Calculated properties

compound & symmetry & theory & result & lab value \\
\hline
BiVO$_{4}$ & C2 & r2SCAN shifted to the HSE06 gap & refractive index n$_{b}$ at 589 nm 2.11; refractive index n for 589 nm light polarised at 4° to the c axis 2.13; refractive index at 589 nm nearly normal to the bc plane 2.33 & BiVO4 (phase not stated): refractive index = 2.45 (single crystal, at 670 nm, mean refractive index) \\
Mn$_{5}$Fe$_{3}$ & Cmmm & r2SCAN meta-GGA & average QTAIM atomic volume of Mn 12.4 Å³; average QTAIM atomic volume of Fe 13.1 Å³ & - \\
hcp Pb & - & r2SCAN meta-GGA & Re ε$_{r}$ at 633 nm wavelength -13; imaginary part of the dielectric function at 633 nm 26 & - \\
Pt$_{12}$Cu$_{3}$Al & P4/mmm & r2SCAN meta-GGA & abs. cross section per particle volume (small sphere in water, 400–700 nm) 15 μm²/μm³; abs. cross section per particle volume (small sphere in water, 700–1350 nm) 2.6 μm²/μm³ & - \\
KMgCo$_{2}$Cl$_{8}$ & P$\bar{1}$ & r2SCAN+U+rVV10 shifted to the HSE06 gap & calculated absorption edge offset above E$_{g}$ 0.04 eV; photon energy hν at the 10 per micron onset of direct absorption 0.49 eV; coefficient of direct absorption for 589 nm light 4.6 per μm; limiting efficiency of a 0.5-micrometre-thick solar cell based on the direct absorption spectrum 9.3 % & - \\
La$_{3}$Ga$_{3}$Al$_{8}$ & Immm & r2SCAN meta-GGA & λ at the reflectance dip 490 nm; dip reflectance 63 % & - \\
K$_{2}$SrAsS$_{4}$ & P1 & r2SCAN+rVV10 shifted to the HSE06 gap & RI at 589 nm (vibration direction 55° from b) 2.10; n (λ = 589 nm, E at 48° to a) 2.19; refractive index n for 589 nm light polarised at 29° to the c axis 2.28 & - \\
PrP$_{3}$O$_{9}$ & C222$_{1}$ & r2SCAN meta-GGA & bulk modulus 73 GPa & - \\
CoPt$_{3}$O$_{8}$ & R$\bar{3}$m & r2SCAN+rVV10 shifted to the HSE06 gap & refractive index in the long-wavelength limit 2.80; high-frequency dielectric constant 7.82; real refractive index (589 nm) 3.81; optical anisotropy Δn in the long-wavelength limit 0.876; birefringence value (Δn) at λ = 589 nm 2.001; photon energy hν at the 1 per micron onset of direct absorption 2.16 eV & - \\
Ca$_{2}$Mg$_{2}$Pd$_{15}$ & R$\bar{3}$m & r2SCAN meta-GGA & V$_{zz}$ at the Ca nucleus 2.33 ×10²¹ V/m²; Ca-site field-gradient asymmetry parameter 0.00; absolute value of the nuclear quadrupole coupling constant of calcium 2.30 MHz; highest Ca NQR frequency 0.493 MHz; V$_{zz}$ at the Mg nucleus 1.57 ×10²¹ V/m²; Mg-site field-gradient asymmetry parameter 0.00 & - \\
DyYS2Br2 & Pmm2 & r2SCAN+rVV10 shifted to the HSE06 gap & refractive index at 589 nm for light polarized along a 2.21; refractive index n$_{b}$ at 589 nm 2.26; refractive index at 589 nm for light polarized along c 2.11 & - \\
Pr3UO6Cl3 & P63/m & r2SCAN meta-GGA & V$_{zz}$ at the U nucleus -106 ×10²¹ V/m²; U-site field-gradient asymmetry parameter 0.00; V$_{zz}$ at the O nucleus 1.14 ×10²¹ V/m²; O-site field-gradient asymmetry parameter 0.19; absolute value of the nuclear quadrupole coupling constant of oxygen 0.707 MHz; highest O NQR frequency 0.211 MHz & - \\